Compound  Space group  System  Functional  Remark  Result
RuSbI  P213  (111) surface  r²SCAN+rVV10  may be polar  surface formation energy 1.11 J m⁻²
RbCu4P2  R-3m  -  r2SCAN  -  theoretical band gap 0.00 eV
Sr3LaH9  Pmma  -  r2SCAN  -  electronic contribution to the dielectric constant from r2SCAN 4.35
NaAlHfO4  Pnma  start: r²SCAN  GW (G₀W₀@r²SCAN)  -  theoretical band gap 7.05 eV
Cu2Au9Be  Cmcm  -  r2SCAN  -  magnetic moment 0.00 μB per atom
Mg8UO4(SO4)7  Cmm2  -  r²SCAN0  -  density ρ 3.63 g cm⁻³; E_compound − E_competing phases 74 meV per atom
Mg2TiO4  P4_122  -  PBEsol  -  magnetic moment 0.00 μB per atom
Pt2ZnAl  P2_1  -  r²SCAN+rVV10  -  cell volume per atom 14.4 Å3/atom